Computed values

CsGaSe2 (cesium gallium selenide) (space group C2/c), at 2 gigapascals by DFT (r2SCAN) -> wavenumber of the lowest-lying optical phonon at the Brillouin zone centre (negative if imaginary) 35.43 1/cm, average high-frequency dielectric constant 4.422, long-wavelength index of refraction (isotropic average) 2.103